| Crystal | System | Theory | Remark | Result |
|---|---|---|---|---|
| N overlayer of adatoms on Al-terminated Ni₂Al₃(101̄1) | slab area 1.21 × 10⁻¹⁴ cm² per cell | rev-vdW-DF2 | not checked against measurements | mean formation energy per adsorbate (0.8 per nm², against N2(g)) -2.11 eV; mean formation energy per adsorbate (2.5 per nm², against N2(g)) -2.05 eV; mean formation energy per adsorbate (4.1 per nm², against N2(g)) -1.96 eV; mean formation energy per adsorbate (12.4 per nm², against N2(g)) -1.39 eV |
| OH overlayer on the Al/Cu-terminated θ-CuAl₂(101) surface | slab area 1.41 × 10⁻¹⁴ cm² per cell | RPBE//rev-vdW-DF2 | not checked against measurements; the surface itself rearranges; at best metastable in rev-vdW-DF2; may be far too high, as forms that rebuild the surface were set aside | mean formation energy per adsorbate (12.1 per nm², against H2O(g) and H2(g)) -0.81 eV |
| Al/Cu-terminated η2-CuAl(001) slab (axes b < c < a) with adsorbed CH₃C | slab area 1.23 × 10⁻¹⁴ cm² per cell | optB88-vdW//rev-vdW-DF2 | not checked against measurements | mean formation energy per adsorbate (0.8 per nm², against CH4(g) and H2(g)) 2.08 eV; mean formation energy per adsorbate (4.1 per nm², against CH4(g) and H2(g)) 2.10 eV |